DFT results

DFT (PBE) run on alpha-Fe₂O₃ [No. 167], (0001) biaxial strain, ε = +1.5% finished: net magnetization = 0.00 μB per atom; vs experiment: unstrained Fe2O3 (α (hematite), R-3c): saturation moment per atom 0.002 μB (in a saturating field, along perpendicular to [111], weak ferromagnetic moment of canted antiferromagnet)